Relaxed structures from a DFT study of Mn on Ge's site in GeO2 (P42/mnm)

They can include metastable forms, forms that only their symmetry keeps from distorting, and reference structures, such as a clean host or a free molecule. Many lattices were held, and may come from another functional. Learned potentials proposed many of the starting structures, and made any amorphous part.

A supercell with the defect (47 Ge, 1 Mn and 96 O atoms, net moment 3 μB), relaxed in HSE06:
144
Lattice="0 8.8233 8.6103 8.8233 0 -8.6103 0 8.8233 -8.6103" pbc="T T T"
O 7.471 7.471 -14.352
O 7.969 5.265 -12.917
Ge 6.617 6.618 -12.916
O 5.265 7.97 -12.917
O 7.969 9.676 -12.916
Ge 8.82 4.415 -11.481
O 7.471 7.471 -11.487
Ge 4.415 8.82 -11.481
O 5.765 10.174 -11.48
O 7.471 11.883 -11.481
O 7.966 5.269 -10.045
Mn 6.617 6.618 -10.045
O 5.269 7.966 -10.045
O 3.562 9.673 -10.045
O 7.971 9.678 -10.046
Ge 6.618 11.028 -10.045
O 5.265 12.381 -10.045
O 7.97 14.089 -10.045
O 7.47 3.061 -8.61
Ge 4.412 4.412 -8.612
Ge 8.82 4.415 -8.609
O 5.764 5.764 -8.604
O 3.061 7.47 -8.611
O 7.47 7.471 -8.604
Ge 4.415 8.82 -8.609
O 5.765 10.174 -8.611
O 7.471 11.883 -8.61
O 7.97 0.854 -7.176
Ge 6.618 2.206 -7.176
O 5.266 3.559 -7.175
O 3.559 5.266 -7.175
O 7.969 5.265 -7.174
Ge 2.206 6.617 -7.175
Ge 6.617 6.617 -7.175
O 0.854 7.97 -7.176
O 5.265 7.97 -7.174
O 3.558 9.677 -7.176
O 7.969 9.676 -7.175
Ge 2.206 11.029 -7.175
Ge 6.617 11.029 -7.175
O 5.265 12.381 -7.176
O 7.97 14.088 -7.176
Ge 6.618 15.441 -7.176
O 5.763 1.352 -5.741
O 3.06 3.06 -5.74
O 7.471 3.059 -5.74
Ge 4.412 4.412 -5.74
O 1.353 5.763 -5.74
O 5.763 5.764 -5.738
O 3.059 7.471 -5.74
O 7.471 7.472 -5.738
Ge -0.001 8.823 -5.74
Ge 4.411 8.824 -5.74
O 1.352 10.175 -5.74
O 5.763 10.176 -5.74
O 3.06 11.883 -5.74
O 7.471 11.883 -5.741
Ge 4.412 13.235 -5.74
O 5.764 14.587 -5.742
O 3.558 0.853 -4.304
Ge 2.206 2.206 -4.305
Ge 6.618 2.205 -4.305
O 0.853 3.558 -4.304
O 5.265 3.557 -4.305
O 3.558 5.265 -4.305
O 7.97 5.265 -4.305
Ge 2.206 6.617 -4.305
Ge 6.618 6.617 -4.305
O 0.853 7.969 -4.305
O 5.265 7.97 -4.305
O 3.558 9.677 -4.305
O 7.97 9.678 -4.305
Ge 2.206 11.029 -4.305
Ge 6.618 11.029 -4.305
O 0.854 12.381 -4.305
O 5.266 12.382 -4.305
O 3.559 14.089 -4.305
O 3.059 3.059 -2.869
Ge 4.412 4.412 -2.87
O 1.351 5.765 -2.87
O 5.764 5.764 -2.87
O 3.059 7.471 -2.87
O 7.471 7.471 -2.87
Ge 0 8.822 -2.869
Ge 4.412 8.823 -2.87
O 1.352 10.175 -2.87
O 5.764 10.176 -2.87
O 3.06 11.883 -2.87
O 7.47 11.884 -2.87
Ge 0 13.235 -2.87
Ge 4.412 13.236 -2.869
O 1.352 14.587 -2.87
O 5.764 14.587 -2.877
O 3.061 16.293 -2.87
Ge 2.206 2.206 -1.435
O 0.85 3.562 -1.435
O 3.558 5.265 -1.435
Ge 2.205 6.618 -1.435
Ge 6.618 6.618 -1.435
O 0.854 7.97 -1.435
O 5.265 7.97 -1.435
O 3.558 9.677 -1.435
O 7.97 9.678 -1.435
Ge 2.206 11.029 -1.435
Ge 6.617 11.03 -1.435
O 0.854 12.381 -1.435
O 5.264 12.381 -1.435
O 3.557 14.088 -1.435
Ge 2.207 15.44 -1.435
O 0.854 16.793 -1.435
Ge 0 0 0
O 1.353 1.353 -0.001
O 3.059 3.059 -0.001
Ge 4.412 4.412 0
O 1.351 5.765 0
O 5.764 5.764 0
O 3.059 7.471 0
O 7.471 7.471 0
Ge -0.001 8.823 -0.001
Ge 4.412 8.823 0
O 1.352 10.175 0
O 5.764 10.176 0
O 3.059 11.883 0
Ge 0 13.235 0
O 1.352 14.587 0
O 0.853 3.558 1.434
O 3.557 5.265 1.435
Ge 2.206 6.617 1.435
O 0.853 7.969 1.435
O 5.265 7.97 1.435
O 3.558 9.677 1.435
Ge 2.206 11.029 1.435
O 0.854 12.381 1.435
Ge 0 4.411 2.871
O 1.352 5.763 2.871
O 3.059 7.472 2.87
Ge -0.001 8.823 2.87
Ge 4.411 8.824 2.87
O 1.352 10.175 2.87
Ge 0 13.235 2.87
Ge 2.206 6.618 4.305
O 0.854 7.97 4.306
Ge 0 8.823 5.741
O 1.353 10.176 5.742
